First-principles data

| Formula | Space group | Method | Result | measured |
|---|---|---|---|---|
| SnSb2Se3S | Pnma, no. 62 | r2SCAN+rVV10 | volume 27.2 A^3/atom | - |
| InTaO | P4/nmm, no. 129 | DFT-r2SCAN | mass per unit volume 11.11 g/cm3; formation energy ΔEcp relative to the most competing phases 406 meV/atom; cohesive energy 5.45 eV atom⁻¹; density of states at the Fermi level 0.37 per eV per atom | - |
| W3N5 | Cmcm, no. 63 | DFT-r2SCAN | volume 9.3 A^3/atom | - |
| Sc2Si2N4Se | Amm2, no. 38 | r2SCAN+rVV10 | net magnetization 0.00 μ_B/atom | - |
| Hf5Fe2Cu | P3m1, no. 156 | DFT-r2SCAN | mass per unit volume 12.44 g/cm3; formation energy ΔEcp relative to the most competing phases 55 meV/atom; cohesive energy 5.73 eV atom⁻¹; density of states at the Fermi level 0.62 per eV per atom | - |
| YBiCoS5 | P1, no. 1 | r2SCAN+rVV10 | formation enthalpy -1.04 eV atom⁻¹ | - |
| Be4BP | I41/amd, no. 141 | DFT-r2SCAN | net magnetization 0.00 μ_B/atom | - |
| MgAuScSiS4 | P1, no. 1 | r2SCAN+rVV10 | mass per unit volume 4.33 g/cm3; formation energy ΔEcp relative to the most competing phases 86 meV/atom; cohesive energy 4.63 eV atom⁻¹; density of states at the Fermi level 0.04 per eV per atom | - |
| R8 Ge | - | DFT-r2SCAN | formation enthalpy 0.18 eV atom⁻¹ | - |
| ilmenite-type MgSiO3 | - | DFT-HSE06 | calculated electronic band gap 8.14 eV | MgSiO3 (enstatite, Pbca): band gap = 8.8 eV (300 K, normal-incidence specular reflectance) |
| Fe3Co3Ga2 | Amm2, no. 38 | DFT-r2SCAN | max. atomic moment 2.98 μB; net magnetization 1.68 T; magnitude of the spin polarization at the Fermi level 44 %; energy of the lowest non-ferromagnetic order relative to the ferromagnetic state 163 meV per magnetic atom | - |
| Co4Ga3 | I4/mmm, no. 139 | DFT-r2SCAN | volume 11.7 A^3/atom | - |